First-principles data

Formula	Symmetry	Functional	Result
monoclinic PdAuF4	C2/c	DFT (r2SCAN)	per-atom electron population of the occupied Pd(4d) states 8.0; centre of gravity of the occupied Pd 4d states with respect to the Fermi energy -3.17 eV; per-atom electron population of the occupied Au(5d) states 9.4; centre of gravity of the occupied Au 5d states with respect to the Fermi energy -2.93 eV; per-atom electron population of the occupied F(2p) states 5.6; centre of gravity of the occupied F 2p states with respect to the Fermi energy -4.74 eV
rhombohedral Tl2AcPu3O12	R-3m	DFT (r2SCAN)	atomic volume 17 Å³ per atom
orthorhombic Ta6CrRu5	Cmmm	DFT (r2SCAN)	worst-axis ρ_0λ 16.6 ×10⁻¹⁶ Ω m²; spin polarization of the current 13 %
orthorhombic CaZnO2	Pnma	DFT (r2SCAN)	per-atom electron population of the occupied Zn(3d) states 9.9; centre of gravity of the occupied Zn 3d states with respect to the top of the valence band -4.96 eV; per-atom electron population of the occupied O(2p) states 5.4; centre of gravity of the occupied O 2p states with respect to the top of the valence band -2.20 eV
BaSrAl	I4mm	DFT (r2SCAN)	net magnetic moment μ 0.1 μB/atom
orthorhombic cesium sulfamate	Pnma	DFT (r2SCAN)	electron DOS effective mass 0.52 m0; conduction band effective density of states N_c at 300 K 9.4e+18 per cm³; energy separation to the next conduction band 1.20 eV; effective mass (holes) 39 m0; hole density-of-states effective mass 29 m0; valence band effective density of states N_v at 300 K 3.8e+21 per cm³
monoclinic Ag4Te3Se2	C2/m	r2SCAN+rVV10	formation energy from the elements 0.1 eV/atom
TiZnSn	Cmmm	DFT (r2SCAN)	ε_1 at 633 nm 5.5; imaginary part of the dielectric constant at a wavelength of 633 nm 22